compound & symmetry & system & theory & remark & residual resistivity [μΩ cm] & residual resistivity per defect concentration [μΩ cm per % of sites] \\
\hline
trigonal ditantalum nitride & P-3m1 & randomly distributed Ta vacancies, c = 12.1/100 per lattice site, or 18% relative to Ta sites only, static ions, directional average & LDA + Kubo-Greenwood on PBEsol geometries & not checked against measurements & 219 & 18 \\